First-principles data

Within DFT (r2SCAN), Ba2LuOsO6 (Fm-3m) is found to have a mean Bader charge (Ba) of 1.58 e, a mean Bader charge (Lu) of 2.17 e, a mean Bader charge (Os) of 2.34 e and a mean Bader charge (O) of -1.28 e.
C14H8N2S2 (P21/c, no. 14) was studied in r²SCAN+rVV10, where its hole mass (along b) equals 0.74 m_e and its hole mass (at 17° from the normal to the bc plane) equals 0.90 m_e.
Within DFT (r2SCAN), Y2Rh6C (Fm-3m, no. 225) is found to have a states at the Fermi level per eV per atom of its element (Y 4d) of 0.19, a states at the Fermi level per eV per atom of its element (Rh 4d) of 0.85 and a states at the Fermi level per eV per atom of its element (C 2p) of 0.14.
TiPtZn (Cmcm, no. 63) was studied in DFT (r2SCAN), where its electrons per atom (filled shells, Ti 3d) equals 3.0, its band centre from the Fermi level (filled shells, Ti 3d) equals -2.32 eV, its electrons per atom (filled shells, Pt 5d) equals 9.0, its band centre from the Fermi level (filled shells, Pt 5d) equals -4.20 eV, its electrons per atom (filled shells, Zn 3d) equals 10 and its band centre from the Fermi level (filled shells, Zn 3d) equals -7.59 eV.